Simulation summary

Q: What does r2SCAN+rVV10 give for Cs2AgI (cesium silver iodide) in Cmcm?
A: The interband contribution to ε_2 at 0.5 eV is 0.26, the interband contribution to ε_2 at 0.75 eV is 6.1, the interband contribution to ε_2 at 1 eV is 5.4, the interband contribution to ε_2 at 1.25 eV is 4.4, the interband contribution to ε_2 at 1.5 eV is 5.7 and the interband contribution to ε_2 at 2 eV is 2.8.

Task: estimate the DFT-r2SCAN result for the La-Ru-In compound La4RuIn in F-43m.
Answer: interband contribution to ε_2 at 0.5 eV 104, interband contribution to ε_2 at 0.75 eV 61, interband contribution to ε_2 at 1 eV 46, interband contribution to ε_2 at 1.25 eV 35, interband contribution to ε_2 at 1.5 eV 30 and interband contribution to ε_2 at 2 eV 24

Task: estimate the DFT-r2SCAN result for the Ag-Au compound AgAu4 in Immm.
Answer: interband contribution to ε_2 at 0.5 eV 60, interband contribution to ε_2 at 0.75 eV 14, interband contribution to ε_2 at 1 eV 6.1, interband contribution to ε_2 at 1.25 eV 3.1, interband contribution to ε_2 at 1.5 eV 1.8 and interband contribution to ε_2 at 2 eV 0.89

Task: estimate the DFT-r2SCAN result for La2CuAl6Si4 (lanthanum copper aluminum silicide) in R-3m.
Answer: interband contribution to ε_2 at 0.5 eV 25, interband contribution to ε_2 at 0.75 eV 16, interband contribution to ε_2 at 1 eV 18, interband contribution to ε_2 at 1.25 eV 16, interband contribution to ε_2 at 1.5 eV 16 and interband contribution to ε_2 at 2 eV 18

Q: What does DFT-r2SCAN give for the Ca-Mg-Rh compound CaMg2Rh in Cmcm?
A: The interband contribution to ε_2 at 0.5 eV is 111, the interband contribution to ε_2 at 0.75 eV is 46, the interband contribution to ε_2 at 1 eV is 26, the interband contribution to ε_2 at 1.25 eV is 20, the interband contribution to ε_2 at 1.5 eV is 19 and the interband contribution to ε_2 at 2 eV is 13.

Q: What does DFT-r2SCAN give for YIrB4 (yttrium iridium boride) in Pbam?
A: The interband contribution to ε_2 at 0.5 eV is 25, the interband contribution to ε_2 at 0.75 eV is 23, the interband contribution to ε_2 at 1 eV is 15, the interband contribution to ε_2 at 1.25 eV is 16, the interband contribution to ε_2 at 1.5 eV is 14 and the interband contribution to ε_2 at 2 eV is 9.3.

Q: What does DFT-r2SCAN give for Nb2Ni12P7 (niobium nickel phosphide) in P-6?
A: The interband contribution to ε_2 at 3 eV is 15 and the interband contribution to ε_2 at 5 eV is 7.5.

Task: estimate the DFT-r2SCAN result for HfAsSe in Immm.
Answer: interband contribution to ε_2 at 0.5 eV 29, interband contribution to ε_2 at 0.75 eV 12, interband contribution to ε_2 at 1 eV 9.5, interband contribution to ε_2 at 1.25 eV 9.6, interband contribution to ε_2 at 1.5 eV 13 and interband contribution to ε_2 at 2 eV 13

Q: What does DFT-r2SCAN give for the Y-Ni-Cu compound YNiCu11 in C2/m?
A: The interband contribution to ε_2 at 3 eV is 11 and the interband contribution to ε_2 at 5 eV is 4.7.

Task: estimate the DFT-r2SCAN result for Sc3PtN (scandium platinum nitride) in Pnma.
Answer: interband contribution to ε_2 at 0.5 eV 52, interband contribution to ε_2 at 0.75 eV 22, interband contribution to ε_2 at 1 eV 23, interband contribution to ε_2 at 1.25 eV 18, interband contribution to ε_2 at 1.5 eV 12 and interband contribution to ε_2 at 2 eV 8.3

Task: estimate the DFT-r2SCAN result for the Fe-Rh-Ga compound FeRh3Ga2 in P4/mmm.
Answer: interband contribution to ε_2 at 0.5 eV 21, interband contribution to ε_2 at 0.75 eV 19, interband contribution to ε_2 at 1 eV 23, interband contribution to ε_2 at 1.25 eV 22, interband contribution to ε_2 at 1.5 eV 19 and interband contribution to ε_2 at 2 eV 19

Task: estimate the DFT-r2SCAN result for the Sc-Ti-Ir compound ScTiIr2 in P4/mmm.
Answer: interband contribution to ε_2 at 3 eV 16 and interband contribution to ε_2 at 5 eV 15

Task: estimate the DFT-r2SCAN result for the Sc-Pd-Zn-In compound Sc4PdZn2In in R-3m.
Answer: interband contribution to ε_2 at 0.5 eV 67, interband contribution to ε_2 at 0.75 eV 20, interband contribution to ε_2 at 1 eV 14, interband contribution to ε_2 at 1.25 eV 16, interband contribution to ε_2 at 1.5 eV 16 and interband contribution to ε_2 at 2 eV 14

Q: What does DFT-r2SCAN give for the Sr-Ir-Zn compound SrIr3Zn2 in P6/mmm?
A: The interband contribution to ε_2 at 0.5 eV is 37, the interband contribution to ε_2 at 0.75 eV is 45, the interband contribution to ε_2 at 1 eV is 59, the interband contribution to ε_2 at 1.25 eV is 58, the interband contribution to ε_2 at 1.5 eV is 34 and the interband contribution to ε_2 at 2 eV is 26.

Task: estimate the DFT-r2SCAN result for the V-Ru-Rh compound V3Ru3Rh2 in Pmmm.
Answer: interband contribution to ε_2 at 3 eV 29 and interband contribution to ε_2 at 5 eV 8.5

Task: estimate the DFT-r2SCAN result for Tb5Si3B in P63/mcm.
Answer: interband contribution to ε_2 at 0.5 eV 38, interband contribution to ε_2 at 0.75 eV 27, interband contribution to ε_2 at 1 eV 27, interband contribution to ε_2 at 1.25 eV 22, interband contribution to ε_2 at 1.5 eV 18 and interband contribution to ε_2 at 2 eV 15